| Crystal | Space group | System | Theory | Mean atomic volume [Å³ per atom] |
|---|---|---|---|---|
| TlAsF6 | R-3 | +3% biaxial strain in the (11-20) plane | PET-OMat-S (machine-learned potential) | 17.4 |
| monoclinic Mg2CoZnCu2 | C2/m | - | r2SCAN | 14.0 |
| orthorhombic Nb2WSi6 | C222 | - | optB88-vdW | 14.6 |
| tetragonal ordered Mg0.5Zn0.5Te | I-42d | - | PET-OMAD-S (machine-learned potential) | 30.6 |
| tetragonal Sr2Au2BiSb | P-4m2 | - | HSE06 | 29.4 |
| trigonal Ti3V3Al2C4 | P-3m1 | - | r2SCAN | 11.8 |
| monoclinic BaBi2O4 | C2/m | +2.4% (100) biaxial strain | r2SCAN+D3(BJ)-ATM | 20.1 |
| tetragonal TaNbGe | I4mm | - | PBEsol | 16.7 |